Calculated properties

L11 NiCu (R-3m), neutral H interstitial, 32-atom cell, Cu-rich | r²SCAN (remark: doubtful: the cells may be in different spin or electronic states, so their differences needn't come from the stated change) | formation energy: -0.10 eV
gamma-molybdenum monocarbide, Mo-site Mn (Mn_Mo), Mn doping level: 12.5% | GGA-PBEsol | N(E) within ~0.4 eV of EF: 0.258 states/eV per atom
PtSeTe (No. 164) | r2SCAN+D3(BJ) | volume per atom: 22.5 Å^3/atom
Pt2GeSi, (100) film, about 7 Å thick ({110} on the underlying tetragonal axes), with Ti for the outermost Ge | GGA-PBEsol | workfunction: 4.60 eV